First-principles data

At the PBEsol on HSE06 geometries level, Ca on Sn's site in rutile SnO2 (P42/mnm) (charge 0, spin 1, about C2v symmetry, nucleus: Sn with 6 O at 2.00 to 2.13 Å, 2.13 Å from the atom with the most spin, mean of 2 alike) (remark: the isotropic part lacks core polarization) shows an isotropic ¹¹⁹Sn hyperfine coupling a of 88.8 MHz and an axial ¹¹⁹Sn hyperfine coupling b (A∥ = a + 2b) of 1.73 MHz.